First-principles data

In2AlNSb2 (P3m1, no. 156), neutral indium monovacancy (3-fold site), cell size N_atoms = 24 by DFT-PBE → near-Fermi-level density of states (DOS, window half-width ≈ 0.4 eV) 0.308 states/eV per atom
W2MoS3Se3, substitutional iodine impurity at the selenium site (site 3 of 3) in a sheet, x_I = 11.1% by DFT-PBE → net spin magnetization integrated over the cell 1 μB, largest local magnetic moment (spin contribution) 0.591 μB
ordered Si0.25Ge0.75 (Cmcm, no. 63) by rSCAN (remark: doubtful: it includes the strain energy of another functional's geometry) → formation energy per atom 0.0 eV/atom
gallium aluminum phosphide Ga5AlP6 (Pm, no. 6), neutral gallium self-interstitial, 24 atoms per supercell, pure elements as reference by MACE-MPA-0 (machine-learned potential) → formation energy 3.0 eV
HfSiC2 (P3m1, no. 156) by PET-OMAD-S (machine-learned potential) → average volume per atom 13 A^3/atom
Al3BAs4 (P3m1), O substituting for As (site 4 of 4), 1 in 16 by PBE+D3 (remark: doubtful: it includes the strain energy of another functional's geometry) → ΔE_sub -1.9 eV
(11-20) KO3Br surface (R3m, no. 160), 17.8 Å thick by DFT-PBEsol → EA 2.6 eV
ZnCdHfSnO6 (R3, no. 146) by DFT-PBEsol → formation energy per atom -2.1 eV/atom